Crystal  Space group  Case  Theory  Remark  Result
bare (10-10)-oriented GaN surface  -  ordered monolayer of the phosphonic acid C6H2F5O3P (R-PO(OH)2 → RPO3H* + H*, R = pentafluorophenyl, H* on a surface anion), Γ = 2.43 molecules nm⁻², 2/cell  rev-vdW-DF2  not checked against measurements; protons moved, so the layer isn't quite the equation's product  reaction energy per molecule relative to the uncoated surface and gas-phase molecules (negative = favorable) -5.41 eV; reaction energy per unit area relative to the uncoated surface and gas-phase molecules (negative = favorable) -13.2 eV/nm²
reaction Ru(chd)(CO)3(g) + 1/2 O2(g) → Ru(s) + C6H6(g) + 3 CO(g) + H2O(g)  -  chd: 1,3-cyclohexadiene  rev-vdW-DF2  this method missed its lab check, putting depositions too far uphill  reaction energy (electronic) 0.18 eV; reaction free energy at 200 °C with each gas at 1 bar -2.43 eV; reaction free energy at 300 °C with each gas at 1 bar -2.93 eV; reaction free energy at 400 °C with each gas at 1 bar -3.42 eV
Si3H8* → SiH3SiH2SiH2* + H*, Ni/Si-terminated NiSi(111), 1.9 acac nm⁻² precoverage  -  1.54 nm² cell, acac: acetylacetonate  harmonic transition-state theory on rev-vdW-DF2  this method missed its lab check on clean surfaces' barriers  log10 kb (s⁻¹ per site, unit coverages) at 300 °C 1.1; log10 of the reactive uptake coefficient at 300 °C, excluding site blocking by the layer -2.8
one Cu adatom on graphene stretched biaxially by 1.5%  -  -  DFT (PBEsol)  the same calculation in r2SCAN+rVV10 missed its lab check on barriers  Ea for hopping along the fast-diffusion direction 0.020 eV
o-Hf0.5Zr0.5O2(100) on a-SiO2  -  Zr atom (bonded to 6 O at 1.98 to 2.25 Å; 2.5 Å from the defect's centre; 6.5 Å into the orthorhombic Hf0.5Zr0.5O2 from the other interface) at an O vacancy (charge +2; 4.5 Å into the orthorhombic Hf0.5Zr0.5O2 from the interface) in a stack  PBEsol ΔSCF on HSE06 geometries  atoms' shifts narrowly missed their lab check; one small model of the interface; the alloy is an ordered stand-in; includes a wider rearrangement of the stack  Zr 3d XPS shift relative to the mean line of pristine orthorhombic Hf0.5Zr0.5O2 0.20 eV; ΔEIS(Zr 3d) relative to the mean line in defect-free o-Hf0.5Zr0.5O2 0.18 eV; final-state (screening) component of the Zr 3d binding-energy shift with respect to the mean peak position inside the orthorhombic Hf0.5Zr0.5O2 without the defect 0.02 eV
clean (111) surface of copper  -  C atom (bonded to 3 H and C; one of 12 alike) of intact adsorbed Hf(OtBu)4, surface concentration Γ = 0.67 nm⁻²  r²SCAN on r²SCAN+rVV10 geometries  a charge-transfer final state, so the main line may lie higher  Bader charge of C with the core hole (hole charge included) -1.12 e; screening electrons gained by the adsorbate with the core hole (Bader count, which overstates charge transfer) 0.45
α-cristobalite SiO2(101) in reconstructed form, with surface NH2, after adsorption of 4.9 HF per nm²  -  reaction HF(g) → HF(surface, split or whole), 1.63 nm² surface cell  r²SCAN+rVV10  not checked against measurements; the surface is metastable, as it has a lower form  cumulative average reaction energy up to this coverage, starting from zero -1.25 eV; ΔEr averaged over the coverage interval starting at 3.7 nm⁻² and ending at this coverage -1.31 eV
hexagonal boron nitride  -  C replacing B, total magnetic moment 0 μB for q = +1 and 1 μB for q = 0  HSE06 hybrid DFT  such energies were too low in their lab check  vertical PL energy, conduction band electron captured by the defect at q = +1 1.49 eV; vertical optical ionization energy, electron to the conduction band, initial charge state 0 2.50 eV; classical (Franck-Condon) emission energy for radiative hole capture at charge 0 3.04 eV; vertical photoionization energy for hole emission from charge state +1 4.05 eV
amorphous HfO2 with 6.7 OH per nm²  -  recoil ejection of OH from the surface, OH with 2 O-Hf bonds to the surface given 8.147 eV of translational energy straight out along the normal, its O starting 1.41 Å under the highest atom, single run in a 1.19 nm² cell at 0 K  r²SCAN molecular dynamics  a learned potential made the glass  instantaneous restoring force experienced by the OH moiety at time 59.66 fs 0.23 eV/Å; instantaneous restoring force experienced by the OH moiety at time 71.66 fs 0.22 eV/Å; instantaneous restoring force experienced by the OH moiety at time 83.66 fs 0.24 eV/Å
a-InGaO (In:Ga = 1:1)  -  In atom (with a share of the trapped electrons; neighbours O at 2.11, 2.20, 2.24 and 2.33 Å; nearest metal In at 2.66 Å; 3.5 Å from the defect) at interstitial H (charge -1; as a hydroxyl; nearest metals Ga at 2.3 Å, Ga at 2.6 Å, In at 2.6 Å, Ga at 2.6 Å and In at 2.7 Å)  r2SCAN meta-GGA  such values missed their lab check, which had only other elements; a learned potential made the glass; metals trap two of the electrons, and in HSE06 such forms are almost never as stable as charge +1; includes a lasting rearrangement of the glass  ¹¹⁵In quadrupolar coupling constant C_Q -270 MHz; electric field gradient asymmetry parameter 0.65
conversion of adsorbed CHCHCHCHCCH and adsorbed oxygen into adsorbed CHCCHCHCCH and adsorbed OH on W(110)  -  -  rev-vdW-DF2  -  carbon-hydrogen distance in the activated complex (bond being broken) 1.61 angstrom; r(H···O) of the newly forming bond in the transition structure 1.28 angstrom; magnitude of the TS imaginary frequency with the slab atoms held fixed 1533 cm⁻¹; total net Bader charge of the adsorbed species in the TS geometry -3.24 e; zero-point energy contribution to the forward activation barrier -0.14 eV
CH2OH adsorbate on Mo(110) precovered with acetylacetonate (acac) at an areal density of 2.3 nm⁻²  -  1.75 nm² cell, acac: acetylacetonate  rev-vdW-DF2  the layer has a lower arrangement that the search missed  net Bader charge of the adsorbate -0.55 e; work-function difference between the surface with and without the adsorbate -0.17 eV; maximum harmonic vibrational wavenumber of the adsorbate 3445 cm⁻¹
a-InGaO (In:Ga = 3:1)  -  O atom (bonded to 1 In and 2 Ga at 1.87 to 2.27 Å), undefected host, quenched structure no. 5  r2SCAN meta-GGA  such values missed their lab check; a learned potential made the glass  ¹⁷O quadrupole coupling constant (C_Q) -4.17 MHz; electric field gradient asymmetry parameter 0.84
interstitial O near the interface of SiO2 on Si3N4  -  3.0 Å into the amorphous SiO2 from interface 1, bonded to 2 Si at charge 0, bonded to 2 Si at charge -2, Fermi level at the VBM of amorphous Si3N4, against O2 molecules  r2SCAN meta-GGA  one site in one model; the defect moves or rebonds away from this site; not checked against measurements  E_form(q = 0) 1.05 eV
Co  P63/mmc  step along [-12-10] on the (10-10) surface, unreconstructed, terrace ending in a close pair of planes, one layer high, from the vicinal (30-31) surface with terraces 11.9 Å wide, second lowest-energy edge termination in PBEsol, whose least coordinated atom is Co with 6 neighbours  LDA on rescaled PBEsol geometries  the same calculation in r2SCAN+rVV10 missed its lab check  step energy per repeat unit along the edge 734 meV; E_step per unit length 301.9 meV/Å
β-gallium(III) oxide  C2/m  Li replacing Ga paired with C replacing O, +2 charge state, on O (CN 3, O–Ga bonds 1.84 to 1.94 Å), O (CN 4, O–Ga bonds 1.87 to 2.07 Å) and Ga (CN 6, Ga–O bonds 1.94 to 2.08 Å) sites  r2SCAN meta-GGA  such values missed their lab check  initial-state O 1s BE shift vs. pristine bulk (one atom, 3.5 Å from defect center) 1.14 eV; initial-state O 1s BE shift vs. pristine bulk (one atom, 4.2 Å from defect center) 0.68 eV
aqueous-phase Hf–O bond scission in the cluster model Hf(OH)3–OAl(OH)2(H2O) of doped or mixed HfO2 by a HF + H3O⁺ etchant  -  3 additional explicit water molecules, 1 M preassociated etchant, incoming ligand binds to the metal first  ωB97M-V/SMD//B3LYP-D4  this method missed its lab check; includes the metal's uptake of water; the metal may hold too few waters; forms with a further bridge, which can be much lower, were left out  Eel(reactant complex) − Eel(separated reactants) -212.1 kJ/mol; relative electronic energy of TS1 (Hf–F bond forming, separated reactants = 0) -182.9 kJ/mol
AlSb (F-43m) with Te on 3.12% of the Sb sites (5.4×10²⁰ cm⁻³)  -  periodic array of neutral dopants, at the undoped r2SCAN+rVV10 lattice, no spin-orbit coupling  LAK on r²SCAN geometries  the same calculation in HSE06 missed its lab check  Drude effective mass of the dopant-free host with as many conduction electrons, modelled with rigid bands 0.415 m_e; unscreened Drude plasma frequency of the pure host with equivalent rigid-band electron doping 1.33 eV
wurtzite AlN  P63mc  S on N's site next to interstitial N, in its lowest form at each charge  HSE06 hybrid DFT  the pair may not be bound; it may have changed its form; not checked against measurements  formation energy at -2% (001) biaxial strain relative to the unstrained crystal, charge state +1, Fermi level at the valence band maximum 326 meV
indium gallium zinc oxide  R3m  Ge replacing In, ordered model, q = +1, n_def = 1×10²⁰ cm⁻³, without phonon-carrier scattering  r²SCAN + T-matrix and Boltzmann transport  this method missed its lab check on dopants that give free carriers; the defect's scattering is probably a little low; the real, disordered material conducts heat much less well  κph(300 K) along c 16.3 W/(m·K)
the reaction Ir(cyclo[CH2CHCHCHCHCH])(MeCp)* → Ir(MeCp)* + cyclo[CH2CHCHCHCHCH]* on Ir(100)  -  -  RPBE//rev-vdW-DF2  this method puts whole depositions too far uphill; a bond is so stretched that an adsorbate may be little more than its pieces; an adsorbate's ring lies on the surface, and has nearly left its metal  reaction energy with each species adsorbed separately -1.75 eV
extra Mo atom in borophosphosilicate glass at a 3:2:14 ratio of B to P to Si  -  charge q = +2, EF − E_VBM = Eg/2, mean of the per-cell minimum-energy sites  DD-PBE0 on r²SCAN geometries  not checked against measurements; the glass is a bond-switching model  solution energy relative to a free Mo atom -2.82 eV
alpha-Al2O3  R-3c  Zr on Al's site next to interstitial H, charge -1, spin 1/2, about C1 symmetry, nucleus: Al with 6 O at 1.83 to 1.98 Å, 3.66 Å from the atom with the most spin  r²SCAN on HSE06 geometries  the isotropic part lacks core polarization  ²⁷Al isotropic hyperfine coupling constant 11.0 MHz; ²⁷Al anisotropic hyperfine constant b (A∥ = a + 2b) 0.64 MHz
a-InGaZnO (In:Ga:Zn = 4:1:1)  -  O atom (neighbours In at 2.03 Å (which has 5 O), In at 2.12 Å (5 O), In at 2.17 Å (5 O); 2.7 Å from the defect) at an O vacancy (charge 0; the missing O was bonded to 3 In; nearest metals In at 1.7 Å, In at 2.1 Å, In at 2.5 Å, In at 3.1 Å and In at 3.1 Å)  HSE06 ΔSCF on r²SCAN geometries  not checked against measurements; a learned potential made the glass; it may ionize in a larger cell  ΔEB(O 1s) with respect to the pristine-film O average -0.49 eV